First-principles data

At the BEEF-vdW level, triclinic Ni$_{2}$Cu$_{3}$FePd (space group P1) (remark: doubtful: it includes the strain energy of another functional's geometry) shows an enthalpy of mixing ΔH$_{mix}$ from the P$\bar{1}$ end members PdCu$_{4}$Ni$_{2}$ and PdFe$_{4}$Ni$_{2}$ of 14.75 meV/atom. At the HISS level, triclinic Ni$_{2}$CuFe$_{3}$Pd (space group P1) (remark: doubtful: it includes the strain energy of another functional's geometry) shows an enthalpy of mixing ΔH$_{mix}$ from the P$\bar{1}$ end members PdCu$_{4}$Ni$_{2}$ and PdFe$_{4}$Ni$_{2}$ of -75.42 meV/atom.